DFT results

| Crystal | Symmetry | System | Functional | Remark | Result |
|---|---|---|---|---|---|
| In2Ga2AlAs5 | Cm | - | PET-OMat-S (machine-learned potential) | - | incompressibility 55 GPa |
| SnGeSTe | R3m | (11-20) surface, 4.1 Å film | PBE | - | EA 3.73 eV |
| Cd4Zn2TeS5 | C2 | - | r2SCAN | - | highest phonon frequency at q = 0 for the cell used in the calculation 299.1 cm-1; mixing energy relative to Cd$_2$ZnTe$_3$ and Cd$_2$ZnS$_3$ in the C2 structure 21.67 meV per atom |
| monoclinic Li2ZrO3 | C2/c | (010) surface, 9.1 Å film | r2SCAN | - | EA 2.15 eV |
| PdHf$_2$(1 0 0) surface | No. 139 | 6.5 Å thick film | PBEsol | - | surface energy γ 2.21 J m-2 |
| Sn$_2$SSe | No. 11 | free-standing 2D crystal, layer count 1 | PET-OMAD-S (machine-learned potential) | doubtful: it includes the strain energy of another functional's geometry | formation enthalpy -0.42 eV atom⁻¹ |
| GaSb | - | (11$\bar{2}$0) slab, roughly 8 angstroms thick | HSE06 | - | calculated direct gap E$_g$,dir 1.833 eV |
| HfSiC$_2$(11$\bar{2}$0) surface | No. 160 | 9.8 Å thick film | PBE0@PBE | - | EA 2.32 eV |